rev-vdW-DF2 on r²SCAN+rVV10 geometries predicts that one H2O molecule in amorphous CaMgSi2O6 (at one cell's lowest site, centred 2.2 Å from the nearest atom of the undisturbed glass, closest contact H to O 1.43 Å) (remark: not checked against measurements; a learned potential made the glass; for the intact gas, which may also react with the glass) has an incorporation energy E<sub>inc</sub> (free-gas reference, negative means bound) of -0.85 eV.